α-aluminum oxide, (C_Al + La_Al) complex, charge 0, C1 symmetry, local vibrational mode: the 3rd highest of 3, mainly a stretch of O-C by PBEsol at r2SCAN's lattice (remark: its lab check passed, but had no case like this) -> harmonic vibrational frequency 931 cm⁻¹
adsorbed Rh(cyclo-CH2CHCHCHCHCH) on the (100) facet of rhodium by optB88-vdW//rev-vdW-DF2 (remark: the same calculation in rev-vdW-DF2 missed its lab check; a bond is so stretched that an adsorbate may be little more than its pieces) -> formation energy relative to Rh(s), CH4(g) and H2(g) 4.78 eV
silicon (100)-(2×1) with a single chlorine on each dimer atom, etch step (*Si)2SiCl2 + Br(g) → (*Si)SiBrCl2 + *Si• (Br• breaking the Si-Si back bond; once the site has reacted with 1 Cl2), periodic surface cell, 1.18 nm² in area by rev-vdW-DF2//r2SCAN+rVV10 (remark: r2SCAN+rVV10 missed its lab check on barriers; includes the strain of a crowded layer; semilocal DFT tends to lower or remove radicals' barriers; the path was followed in a higher electronic state) -> intrinsic activation energy (relative to the adsorbed reactant) 0.02 eV, barrier height for the reverse reaction 1.42 eV
ordered Hf0.5Zr0.5O2 in Pc, (Va_O + H_i) complex, on the O sublattice with 2 Hf and 1 Zr neighbours, average bond length 2.11 Å, total magnetization 1 μB for q = +2 and 0 μB for q = +1, in a metastable structure at q = +1 by HISS + one-dimensional multiphonon theory with HSE06 coupling (remark: one charge is never the lowest (negative U); the pair isn't bound at some charges; other routes probably dominate; such values missed their lab check badly, and real capture can be far faster) -> direct NMP electron capture cross section, 300 K, charge state +2 2.8e-15 cm²
B2H6 at bare θ-TaN(0001) with Ta termination, coverage 1.12 per nm², reacted: split into BH (on Ta), 3 × H (on Ta) and BH2 (on Ta), 5 B-H bonds opened by r2SCAN+rVV10 (remark: the surface is metastable, as it has a lower form) -> nonlocal dispersion contribution to the adsorption energy -0.40 eV
rutile stannic oxide, Cr_Sn, M_tot = 2 μ_B at q = +2, M_tot = 1 μ_B at q = +1 by DD-r2SCAN (remark: the spin is unsure) -> trap level Et − Ev (+1/+2) 0.98 eV, trap depth Ec − Et (+1/+2) 3.01 eV
clean GaN(10-10), ordered monolayer of the thiol C11H25NS (R-SH → RS* + H*, R = 11-aminoundecyl, H* on a surface anion) by BEEF-vdW on rev-vdW-DF2 geometries (remark: not checked against measurements; a small difference, which magnifies errors) -> incremental reaction energy per added molecule (2.43 → 3.04 nm⁻², negative if exothermic) -3.4 eV, incremental reaction energy per added molecule (3.04 → 4.06 nm⁻², negative if exothermic) -3.1 eV
w-Al0.75Sc0.25N with 6.25% O on the anion sublattice and 2.08% compensating vacancies on the cation sublattice, (0001) film, +2% biaxial strain, Al35Sc12N45O3 SQS cell, homogeneous polarization switching via the h-BN-like structure by DFT-PBEsol (remark: not checked against measurements) -> switching barrier Eb 125.8 meV per formula unit, relative energy of the reversed state (initial state = 0, dopants not redistributed) 8.3 meV per formula unit
amorphous indium-gallium oxide (2:1 In:Ga), O atom (bonded to 3 In and 1 Ga; 3.70 Å from the defect) at interstitial H (charge -1; as a hydroxyl; nearest metals In at 2.6 Å, In at 2.6 Å, In at 2.6 Å, Ga at 2.8 Å and In at 2.9 Å) by LAK on r2SCAN geometries (remark: such values missed their lab check; a learned potential made the glass; it may ionize in a larger cell; metals trap two of the electrons, and in HSE06 such forms are almost never as stable as charge +1) -> ¹⁷O quadrupole coupling constant (C_Q) 2.50 MHz
Al(N(CH3)2)2F* → Al(N(CH3)2)2* + F* on the Al-terminated Ni2Al3(10-11) surface by harmonic transition-state theory on r2SCAN+rVV10//rev-vdW-DF2 (remark: the same calculation in rev-vdW-DF2 missed its lab check on barriers) -> log₁₀ of the forward rate constant kf (s⁻¹) at 200 °C -0.6, log₁₀ of the forward rate constant kf (s⁻¹) at 300 °C 1.7, log₁₀ of the forward rate constant kf (s⁻¹) at 400 °C 3.4, lg(k_rev/s⁻¹) at 300 °C, site-normalised, unit coverages 5.5, log10 of the reactive sticking coefficient at 300 °C 0.0
elementary step NH3* → NH2* + H* on Br-covered Mo(321) with 7.2 preadsorbed Br atoms per nm², slab area 1.11 × 10⁻¹⁴ cm² per cell by harmonic transition-state theory on r2SCAN+rVV10//rev-vdW-DF2 (remark: the same calculation in rev-vdW-DF2 missed its lab check on clean surfaces' barriers; any barrier to entering the layer is left out) -> decadic logarithm of the reactive sticking coefficient at 300 °C in the absence of blocking by the layer -0.4
Si-O bond breaking by OH⁻(aq) in SiO2 modeled as a Si(OSiH3)(OH)2-OSiH3 cluster, associative attack at 1 molar etchant, with 6 more water molecules included explicitly by ωB97M-V/C-PCM//B3LYP-D4 (remark: this method missed its lab check) -> relative Gibbs energy of the pre-reactive complex (25 °C, separated reactants as zero) -22.9 kJ mol⁻¹, ΔG at 25 °C from the separated reactants to the first transition state (Si–O bond formation with hydrogen transfer) 40.1 kJ mol⁻¹, free energy ΔG of the reaction intermediate referenced to infinitely separated reactants (adduct, 25 °C) 3.1 kJ mol⁻¹, Gibbs energy of the Si–O cleavage transition state (TS2) at 25 °C measured from the reactants at infinite separation 26.7 kJ mol⁻¹, ΔG(separated reactants → product complex) at 25 °C -17.4 kJ mol⁻¹
amorphous In-Ga-Zn oxide (In:Ga:Zn = 3:1:1), In atom (bonded to 6 O; 3.95 Å from the defect) at an O vacancy holding two H (charge 0; as two H on metals; the missing O was bonded to 1 In and 2 Ga; nearest metals Ga at 2.0 Å, Ga at 2.2 Å, In at 2.7 Å, In at 3.4 Å and In at 3.6 Å) by LAK on r2SCAN geometries (remark: such values missed their lab check, which had only other elements; a learned potential made the glass) -> C_Q (e²qQ/h) of ¹¹⁵In 162 MHz
a-InGaZnO (In:Ga:Zn = 5:1:6), O atom (bonded to 1 In and 3 Zn at 1.95 to 2.29 Å), melt-quench model no. 5, without defects by LAK on r2SCAN geometries (remark: such values missed their lab check; a learned potential made the glass) -> ¹⁷O quadrupole coupling constant (C_Q) 3.54 MHz
reaction NiCp(NO)* → Ni(cyclo[CCHCHCHCH])(NO)* + H* on Ni/Si-terminated NiSi(111) precovered with 2.6 Si per nm², slab area 1.16 × 10⁻¹⁴ cm² per cell by optB88-vdW//rev-vdW-DF2 (remark: the same calculation in rev-vdW-DF2 missed its lab check on clean surfaces' barriers; it binds differently on the clean surface) -> ΔΔE_TS (covered − clean, each vs. gas phase) 0.46 eV
nickel monoaluminide in Pm-3m, adsorbed atomic C on the (110) surface, bulk-terminated (5 4 -1) vicinal surface with [1-11] steps and 10.5 Å wide terraces, C in a step site with 9.9 Å of step per C, coordinated to 1 Ni of the step edge, 1 Ni of the terrace, 1 Al of the step edge and 1 Al of the terrace by DFT-PBEsol -> vertical position with respect to the bulk-terminated step edge (positive upward) 0.43 Å, lateral position relative to the bulk-terminated step edge (lower-terrace side positive) -1.22 Å, shortest C-Ni interatomic distance 1.79 Å
baddeleyite-type hafnia, (N_O + Ti_Hf) complex, charge 0, spin 1/2, on the O site with 3 Hf at a mean 2.08 Å, about C1 symmetry, nucleus: O with 3 Hf at 2.02 to 2.16 Å, 2.81 Å from the atom with the most spin by DD-PBE0 on HSE06 geometries (remark: this charge is never the stable one) -> ¹⁷O A_iso -9.15 MHz, anisotropic ¹⁷O hyperfine coupling constant b (A∥ = a + 2b) -4.79 MHz, e²qQ/h for ¹⁷O 0.88 MHz, net spin within the atom's Voronoi cell 0.028 electrons
2H-molybdenum ditelluride, Sr_Mo, μi = μi(pure element) for every species by r2SCAN+rVV10 with HSE06 band edges (remark: not checked against measurements) -> formation energy with the Fermi level at midgap 1.62 eV, thermodynamically stable charge state at EF = E_VBM + Eg/2 -1 e
CuAu-I ordered In0.5Ga0.5As, Au_Ga, In and Ga in alternate (001) planes (the real alloy is mostly random), charge 0, atom: Ga with 4 As at 2.43 to 2.49 Å, 4.3 Å from the defect by DFT (r2SCAN) -> ground-state q_Bader(Ga) 0.67 e, Δq_Bader(Ga) relative to the pristine bulk -0.01 e
hydroxylated hexagonal-phase La2O3 (0001) (OH coverage = 10.0 nm⁻²), reaction O-H* + InMe3 → O-InMe2* + CH4 (first ligand exchange), slab model with a 1.20 nm² lateral cell by ωB97M-V//r2SCAN+rVV10 (remark: r2SCAN+rVV10 missed its lab check on barriers) -> activation barrier from the adsorbed state 0.85 eV, ΔETS with reactants at infinite separation as reference -0.75 eV
β-Si3N4(10-10) with 4.5 NH2 and 4.5 NH per nm², etch step (*N)SiF3 + HF(g) → *NH + SiF4(g) (HF breaking the last Si-N back bond; once the site has reacted with 2 HF; the site also has a dative bond to *NH2), 1.32 nm² cell by r2SCAN+rVV10 -> Si-F distance at the transition state (a bond that the reaction forms) 2.05 Å, N-H distance at the transition state (a bond that the reaction forms) 1.62 Å, scissile F–H bond length in the transition structure 1.02 Å, Si···N distance in the TS, shorter of the two bonds that break 1.90 Å, Si-N distance at the TS (longer of the two bonds cleaved) 2.00 Å, lower bound for the imaginary wavenumber at the transition state 443 cm⁻¹
(CH3)2NNH2(ads) → CH3N(CH2)NH2(ads) + H(ads) on Ru(0001) at a PhEt precoverage of 1.3 nm⁻², 1.59 nm² cell, PhEt: ethylbenzene by harmonic transition-state theory on r2SCAN+rVV10//rev-vdW-DF2 (remark: the same calculation in rev-vdW-DF2 missed its lab check on clean surfaces' barriers; may be too fast, as any rise to the separated fragments isn't counted) -> log₁₀ of the forward rate constant kf (s⁻¹) at 200 °C 6.5, log₁₀ of the forward rate constant kf (s⁻¹) at 300 °C 7.6, log₁₀ of the forward rate constant kf (s⁻¹) at 400 °C 8.4
a-InGaZnO (In:Ga:Zn = 10:1:1), In atom (bonded to 5 O at 2.10 to 2.21 Å) (the lower in coupling of 2 such), melt-quench model no. 7, without defects by LAK on r2SCAN geometries (remark: such values missed their lab check, which had only other elements; a learned potential made the glass; the sign means little, as η is near 1) -> C_Q (e²qQ/h) of ¹¹⁵In -150 MHz
Hf(NH2)Cp adsorbed on Hf/N-terminated HfN(100) by rev-vdW-DF2 -> adsorbate Hf–N bond length 2.18 Å
boron nitride in F-43m, (Mg_B + H_i) complex, charge +1, spin 1/2, about Cs symmetry, nucleus: N with 4 B at 1.55 to 1.57 Å, 2.36 Å from the atom with the most spin, mean of 2 alike by r2SCAN on HSE06 geometries (remark: probably depends on the cell's size) -> quadrupolar coupling constant CQ for nitrogen-14 0.31 MHz, net spin within the atom's Voronoi cell 0.048 electrons
aqueous Ti-O scission with H3PO4 as the etching species (Ti(OH)2F-OTi(OH)3 cluster for TiO2), 3 additional explicit H₂O, etchant at 1 mol L⁻¹, path starting with binding of the new group at the metal center by PBE0-D3(BJ)/SMD//B3LYP-D4 (remark: this method missed its lab check; the change with temperature is unreliable; the vibrations don't confirm a saddle; the metal has fewer neighbors than in many solids, so may react far more easily than its film; the metal may hold too few waters; ωB97M-V's barriers on metals are below measured ones; forms with a further bridge, which can be much lower, were left out) -> log10(k_Eyring/s⁻¹) per bond at 160 °C with 1 mol/L etchant 6.6
Si–O bond-breaking reaction of the SiO2 model cluster Si(OSiH3)3-OH with HO2⁻ (O–O bond retained) in water, associative attack at 1 molar etchant, with 3 more water molecules included explicitly by ωB97M-V/SMD//B3LYP-D4 (remark: this method missed its lab check) -> E_elec(PC) rel. to isolated reactants -41.2 kJ mol⁻¹
post-reactive complex in the gas-phase abstraction reaction of Hf(CH3O)4 with NH2 to give Hf(CH3O)3(HCHO) and NH3, multiplicity = 2 by ωB97M-V//ωB97X-D3(BJ) (remark: not checked against measurements) -> H(298 K) − ΣH(free reactants, 298 K) -123.8 kJ mol⁻¹
Si(001) with an overlayer of HfSiO4, Si dangling bond (backed by two Si and one O) (charge -1; 0.3 Å into the Si from the interface; nearest its centre are Si at 0.0 Å, O at 1.8 Å and Si at 2.4 Å) in a stack by PBEsol on HSE06 geometries (remark: atoms' shifts narrowly missed their lab check; one small model of the interface) -> defect-induced initial-state Si 2p CLS of a single atom at 0.0 Å from the centre of the defect -0.83 eV, defect-induced initial-state O 1s CLS of a single atom at 1.8 Å from the centre of the defect -0.25 eV, defect-induced ΔEB(Si 2p) (initial state, averaged over 2 atoms 2.4 Å from the defect center) -0.35 eV, defect-induced initial-state O 1s CLS of a single atom at 2.9 Å from the centre of the defect -0.19 eV, defect-induced initial-state Si 2p CLS of a single atom at 3.2 Å from the centre of the defect -0.26 eV, defect-induced initial-state O 1s CLS of a single atom at 3.5 Å from the centre of the defect -0.24 eV
dissociation of adsorbed AlClF2 into AlF2* and Cl* on Al-terminated ZrAl3(110) (D0₂₃ structure) by harmonic transition-state theory on r2SCAN+rVV10//rev-vdW-DF2 (remark: the same calculation in rev-vdW-DF2 missed its lab check on barriers) -> log₁₀ of the forward rate constant kf (s⁻¹) at 200 °C 9.0, log₁₀ of the forward rate constant kf (s⁻¹) at 300 °C 9.7, log₁₀ of the forward rate constant kf (s⁻¹) at 400 °C 10.2, lg(k_rev/s⁻¹) at 300 °C, site-normalised, unit coverages 11.3, log10 of the reactive sticking coefficient at 300 °C 0.0
(C, O)-codoped wurtzite AlN (4.17% and 4.17% of anion sites, respectively), homogeneous ferroelectric switching via the layered hexagonal (h-BN-like) state, Al48C2N44O2 supercell, zero external stress by DFT (LDA) (remark: the same calculation in r2SCAN+rVV10 missed its lab check; real films switch at far lower fields) -> forward intrinsic coercive field (maximum-slope estimate from the switching path) 24.4 MV/cm, ideal coercive field from the steepest point of the switching energy profile, backward 24.4 MV/cm
a-InGaZnO (In:Ga:Zn = 1:1:4), H atom (of a hydroxyl; nearest O at 0.970 and 1.91 Å; its O has Zn at 1.97 Å (which has 5 O), Zn at 2.07 Å (5 O), Zn at 2.09 Å (5 O)) at interstitial H (charge +1; as a hydroxyl; nearest metals Zn at 2.4 Å, Zn at 2.4 Å, Zn at 2.5 Å, Zn at 2.7 Å and In at 2.7 Å) by DFT (r2SCAN) (remark: such values missed their lab check, which had only other elements; a learned potential made the glass) -> nuclear quadrupole coupling constant C_Q of ²H 0.272 MHz, quadrupole asymmetry parameter η 0.02